DFT results

- ordered Hf0.75Zr0.25O2 (C2/c): r²SCAN formation energy per atom -3.7 eV per atom
- RbNaNi2Rh2AlSi3 (Pmm2): r2SCAN+rVV10 formation energy per atom -0.4 eV per atom
- BaThRh2 (P-6m2): r²SCAN formation energy per atom -0.6 eV per atom
- GdSc15O24 (R-3): r²SCAN formation energy per atom -3.8 eV per atom
- Tb6Zr6N11 (P-31m): r²SCAN formation energy per atom -1.9 eV per atom
- Ti13Si3B20 (P-6m2): PBEsol formation energy per atom -1.0 eV per atom
- Na4W11Si18 (P4/nmm): r2SCAN+rVV10 formation energy per atom -0.2 eV per atom
- Tb2Fe2NiSi5 (Ibam): r²SCAN formation energy per atom -0.6 eV per atom